rutile RuO₂ (at a (001) biaxial strain of +1%) was studied in BLYP, where its electronic density of states near the Fermi level (within about 0.4 eV) equals 0.652 states/eV per atom. Silicon-site boron (B_Si) (next to 4 Si) in SiSn (#119) (doped with 16.7% boron) was studied in DFT (r2SCAN), where its electronic density of states near the Fermi level (within about 0.4 eV) equals 0.191 states/eV per atom. dhcp Al (P63/mmc) was studied in WC, where its electronic density of states near the Fermi level (within about 0.4 eV) equals 0.412 states/eV per atom. Within DFT (PBE), phosphorus-site sulfur (S_P) in ZnPt₅P (#123) (substitution level 1/4) is found to have an electronic density of states near the Fermi level (within about 0.4 eV) of 0.383 states/eV per atom. Pb substituting for Nb in NbWMo (P3m1) (1 in 9) was studied in DFT (r2SCAN), where its electronic density of states near the Fermi level (within about 0.4 eV) equals 0.537 states/eV per atom. Within DFT (PBEsol), neutral antisite tin on the silicon sublattice (Sn_Si) (site 4 of 4) in Si₄GeSn₃ (#160) (32-atom supercell) is found to have an electronic density of states near the Fermi level (within about 0.4 eV) of 0.071 states/eV per atom. A neutral Ti-on-Hf antisite in HfTi2N2O (I4mm) (30-atom cell) was studied in optB88-vdW, where its electronic density of states near the Fermi level (within about 0.4 eV) equals 0.452 states/eV per atom. Within DFT (PBE), tungsten-site niobium (Nb_W) in W₄TiHf (#216) (doped with 6.25% niobium) is found to have an electronic density of states near the Fermi level (within about 0.4 eV) of 0.522 states/eV per atom. Tantalum-site lead (Pb_Ta) in NbTaCN (#156) (substitution level 1/9) was studied in DFT (PBE), where its electronic density of states near the Fermi level (within about 0.4 eV) equals 0.357 states/eV per atom. MoW₄N₅ (#38) was studied in DFT (PBEsol), where its electronic density of states near the Fermi level (within about 0.4 eV) equals 0.511 states/eV per atom. Within r²SCAN+SOC, antimony-site germanium (Ge_Sb) (site 2 of 5) in Ga₄In₂PSb₅ (#6) (substitution level 1/10) is found to have an electronic density of states near the Fermi level (within about 0.4 eV) of 0.138 states/eV per atom. Zr₅TiN₆ (#187) was studied in DFT (r2SCAN), where its electronic density of states near the Fermi level (within about 0.4 eV) equals 0.286 states/eV per atom. Within DFT (PBEsol), silicon-site gallium (Ga_Si) in NbSiC₂ (#186) (substitution level 1/8) is found to have an electronic density of states near the Fermi level (within about 0.4 eV) of 0.368 states/eV per atom. Nickel-site platinum (Pt_Ni) (site 2 of 4) in ZnNi₃Fe₂ (#123) (doped with 16.7% platinum) was studied in DFT (PBEsol), where its electronic density of states near the Fermi level (within about 0.4 eV) equals 0.712 states/eV per atom, its spin polarization ratio near the Fermi energy equals -41.71 %, its cell spin magnetic moment equals 13.16 μ_B and its max. atomic spin moment ms equals 2.658 μ_B. Within DFT (PBE), niobium-site vanadium in NbSi₂ (#151) (substitution level 1/9) is found to have an electronic density of states near the Fermi level (within about 0.4 eV) of 0.340 states/eV per atom. A neutral Sn vacancy in SnSi2Ge3 (P3m1) (24-atom cell) was studied in WC, where its electronic density of states near the Fermi level (within about 0.4 eV) equals 0.241 states/eV per atom. Ti₃HfN₄ (#65) was studied in DFT (PBEsol), where its electronic density of states near the Fermi level (within about 0.4 eV) equals 0.401 states/eV per atom. Sulfur-site phosphorus (P_S) (next to 3 Mo) in MoTiS₄ (#187) (substitution level 1/16) was studied in r²SCAN+D3(BJ), where its electronic density of states near the Fermi level (within about 0.4 eV) equals 0.324 states/eV per atom. Carbon-site boron (B_C) in lithium-intercalated graphite (LiC₆) (doped with 8.33% boron) was studied in DFT (PBEsol), where its electronic density of states near the Fermi level (within about 0.4 eV) equals 0.114 states/eV per atom. A neutral vacant hafnium site (Va_Hf) (site 3 of 3) in TiHfN₂ (#5) (36-atom supercell) was studied in DFT (PBEsol), where its electronic density of states near the Fermi level (within about 0.4 eV) equals 0.339 states/eV per atom. Within DFT (PBEsol), In2PSb (R3m) is found to have an electronic density of states near the Fermi level (within about 0.4 eV) of 0.081 states/eV per atom. Magnesium-site silver (Ag_Mg) in Al₂IrMg (#225) (substitution level 1/8) was studied in DFT (PBEsol), where its electronic density of states near the Fermi level (within about 0.4 eV) equals 0.271 states/eV per atom. Ti₂ZrHfSi₈ (#8) was studied in DFT (LDA), where its electronic density of states near the Fermi level (within about 0.4 eV) equals 0.279 states/eV per atom. Within DFT (r2SCAN), PbNbO3 (Pm-3m) is found to have an electronic density of states near the Fermi level (within about 0.4 eV) of 0.402 states/eV per atom. Within RPBE, ZrZn₄P₂As₂ (#123) is found to have an electronic density of states near the Fermi level (within about 0.4 eV) of 0.169 states/eV per atom. Platinum-site gold (Au_Pt) (site 1 of 2) in Pt₂MoW (#25) (doped with 12.5% gold) was studied in DFT (PBEsol), where its electronic density of states near the Fermi level (within about 0.4 eV) equals 0.663 states/eV per atom. Within r²SCAN+rVV10, lithium-site gallium (Ga_Li) in LiCu₂Ni (#123) (substitution level 1/8) is found to have an electronic density of states near the Fermi level (within about 0.4 eV) of 0.403 states/eV per atom. V substituting for Ti in Ti2HfCN2 (I4/mmm) (1 in 10) was studied in PW91, where its electronic density of states near the Fermi level (within about 0.4 eV) equals 0.367 states/eV per atom, its spin polarization ratio near the Fermi energy equals 2.57 %, its cell spin magnetic moment equals 1.028 μ_B and its max. atomic spin moment ms equals 1.110 μ_B. Within DFT (PBEsol), neutral nitrogen at an interstitial site (Nᵢ) in SnIr₃O₈ (#10) (24-atom supercell) is found to have an electronic density of states near the Fermi level (within about 0.4 eV) of 0.353 states/eV per atom. Tin-site antimony (Sb_Sn) in Sn₃SiGe₄ (#215) (substitution level 1/12) was studied in DFT (LDA), where its electronic density of states near the Fermi level (within about 0.4 eV) equals 0.144 states/eV per atom. Within DFT (LDA), a neutral magnesium self-interstitial (Mgᵢ) in ZnAg₆Mg (#123) (32-atom supercell) is found to have an electronic density of states near the Fermi level (within about 0.4 eV) of 0.269 states/eV per atom. Nb3W (Fm-3m) was studied in DFT (PBE), where its electronic density of states near the Fermi level (within about 0.4 eV) equals 1.040 states/eV per atom.